DFT results

Compound & Symmetry & Theory & Remark & Magnetic moment [μB per atom] \\
\hline
triclinic Ca$_{4}$Fe$_{9}$O$_{17}$ & P1, No. 1 & r2SCAN+U+rVV10 & - & 0.47 \\
monoclinic LaBi$_{3}$Te$_{6}$ & P2$_{1}$/m, No. 11 & DFT-HSE06 & - & 0.00 \\
Cs12FeIr3F28 & Immm & DFT-r2SCAN & the magnetic order is undecided & 0.02 \\
Y2SiTe & I41/amd & DFT-r2SCAN & - & 0.00 \\
orthorhombic Ag$_{2}$PbS$_{3}$ & Cmc2$_{1}$, No. 36 & DFT-r2SCAN & - & 0.00 \\
orthorhombic TiRh$_{3}$Zn$_{2}$ & Cmmm, No. 65 & DFT-r2SCAN & - & 0.00 \\
trigonal HfSeS & P3m1, No. 156 & r2SCAN+D4 & - & 0.00 \\
monoclinic Zn$_{15}$MoO$_{16}$ & Cm, No. 8 & DFT-r2SCAN & - & 0.00 \\
orthorhombic La$_{2}$Ni$_{9}$Sb & Cmmm, No. 65 & DFT-r2SCAN & the magnetic order is undecided & 0.09 \\
tetragonal La$_{5}$Ga$_{2}$Bi & I4/mcm, No. 140 & r2SCAN+rVV10 & - & 0.11 \\
cubic WCu$_{63}$ & Fm-3m, No. 225 & DFT-r2SCAN & - & 0.02 \\
monoclinic Zn$_{3}$Ni$_{2}$Mn$_{4}$O$_{12}$ & C2/c, No. 15 & r2SCAN+U & - & 0.48 \\